## Zr4Al (I4/m), (001) face, thickness t = 8.5 Å
r2SCAN results
density of states within about 0.2 eV of the Fermi level: 1.158 states/eV per atom

## TiCoSi (P-62m), magnesium substitutional on titanium (Mg_Ti), 11.1% Mg substitution
PBEsol results
reflectance at 589 nm: 55.13 %
refractive index at 589 nm: 3.386
extinction coefficient at 589 nm: 3.308
refractive index at 193 nm: 1.861
extinction coefficient at 193 nm: 2.038

## YRh2B2C, (100) slab, thickness ≈ 8 Å, Ir substituted for the outermost Rh
HSE06 results
calculated band gap: 0.00 eV

## TaNb3VN5 (Amm2), neutral vacancy on the nitrogen sublattice (v_N) (site 1 of 5), supercell size: 50 atoms
PBEsol results
density of states within about 0.4 eV of the Fermi level: 0.235 states/eV per atom

## RbCrVCl6 (P312), (11-20) face, thickness t = 9.3 Å
HSE12s results
remark: doubtful: it includes the strain energy of another functional's geometry
surface energy: 0.37 J/m²

## NaYSSe (R3m), (11-20) surface, 8.0 Å film
HSE06 results
mean distance to the nearest neighbour: 2.691 Å
distance between the film's outermost nuclei: 6.446 Å
shortest distance between two atoms: 2.589 Å

## PtSbAs (P213), (001) face, thickness t = 12.4 Å
revTPSS results
ionization potential: 4.80 eV

## Ti6Cr2C3N5 (P1), phosphorus substitutional on nitrogen (P_N) (site 4 of 5), site fraction 1/10
HSE06 results
remark: doubtful: it includes the strain energy of another functional's geometry
substitution energy: 3.83 eV

## Sr2CaIn2As4 (P-1), neutral Ca vacancy, 36-atom cell
r2SCAN results
remark: doubtful: the cell's symmetry or starting geometry may have kept it from a lower structure
mean outward shift of the defect site's first shell of neighbours: -0.214 Å
largest shift of a host atom: 1.214 Å

## Mg5GaSn (P4/mmm)
HSE06 results
remark: doubtful
density of states within about 0.4 eV of the Fermi level: 0.232 states/eV per atom

## Fe2Co2Pt (R3m), neutral Pt-on-Fe antisite (next to 6 Co and 6 Fe), 35-atom cell
r2SCAN results
mean outward shift of the defect site's first shell of neighbours: 0.053 Å
largest shift of a host atom: 0.145 Å

## AlAs (P42/mnm), silicon substitutional on arsenic (Si_As), site fraction 1/16
PET-OMat-S (machine-learned potential) results
substitution energy: 1.57 eV

## FePt2Au (R-3m), (11-20) surface, 5.5 Å film
HSE06 results
calculated band gap: 0.00 eV

## BaCuO4 (P-1)
PBEsol results
lowest optical phonon at the zone centre (negative if imaginary): 79.31 cm⁻¹

## ScAg8Zn4 (C2/m), neutral antisite zinc on the silver sublattice (Zn_Ag) (14-fold site), supercell size: 26 atoms
PBEsol results
density of states within about 0.4 eV of the Fermi level: 0.432 states/eV per atom

## Rh3In4 (R-3m), neutral vacancy on the indium sublattice (V_In) (7-fold site), supercell size: 28 atoms
r2SCAN results
mean outward shift of the defect site's first shell of neighbours: 0.030 Å
largest shift of a host atom: 0.144 Å

## Ba2CaMgPt4Ga4 (C2/m)
PBEsol results
density: 8.832 g/cm³
mean distance to the nearest neighbour: 2.764 Å
lattice constant a: 16.99 Å
lattice constant b: 4.455 Å
lattice constant c: 7.792 Å
β of the conventional cell: 116.9 °

## VSn2 (P6222), (0001) surface, 4.9 Å film
HSE06 results
calculated band gap: 0.00 eV

## Ga6Sn (P4/nbm), (101) face, thickness t = 11.8 Å
HSE06 results
remark: doubtful: it includes the strain energy of another functional's geometry
surface energy: 0.47 J/m²

## LaAuSi (P63/mmc), copper substitutional on gold (Cu_Au), 25% Cu substitution
r2SCAN results
lattice constant a: 4.329 Å
lattice constant c: 8.503 Å
mean distance from the doped site to its 3 nearest neighbours: 2.499 Å
change in volume per atom: -1.788 %

## Al2Se2Te (I41md), arsenic substitutional on selenium (As_Se), site fraction 1/16
AM05 results
net spin moment of the cell: 0.999 μB
largest spin moment on one atom: 0.272 μB

## Cs2PtHgBr6 (I4/mmm), (100) face, thickness t = 11.7 Å
r2SCAN results
electron affinity: 4.53 eV

## ScMnFe4 (F-43m), Ru substituting for Fe, 1 in 16
PBEsol results
substitution energy: 0.15 eV

## SnGe2 (Imma), (110) face, 6.0 Å thick hydrogen-passivated film
PET-OMat-S (machine-learned potential) results
surface energy relative to the bulk and H2 molecules: 0.306 J/m²